First-principles data

Calculations on BaSrCl4 (Pmc21) with r2SCAN+rVV10 yield a magnetic moment of 0.00 μB per atom.

Calculations on Li7Mn4N8 (P3m1) with r2SCAN yield a volume of 8.4 Å³ per atom.

Calculations on tetragonal CuV$_{2}$O$_{6}$ (I4$_{1}$22, #98) with r2SCAN yield an energy above competing phases of 87 meV/atom.

With r2SCAN+rVV10, we obtain for tetragonal UNBr (P4/nmm, #129) a largest atomic moment of 1.68 μB and a magnetisation of 0.00 T.

With r2SCAN+rVV10, we obtain for orthorhombic CsAuP (Cmce, #64) a magnetic moment of 0.00 μB per atom.

Calculations on monoclinic V$_{2}$F$_{5}$ (C2, #5) with r2SCAN+U (remark: the magnetic order is undecided) yield a lead of parallel spins over the best other order of 2.7 meV per magnetic atom.

Calculations on cubic ZnHfF$_{6}$ (Fm$\bar{3}$m, #225) with r2SCAN yield a density of 4.59 g/cm³, an energy above competing phases of 14 meV/atom and a cohesive energy of 5.14 eV/atom.

Calculations on triclinic Li$_{10}$Be$_{2}$O$_{7}$ (P$\bar{1}$, #2) with PBE yield a calculated least direct gap of 4.90 eV.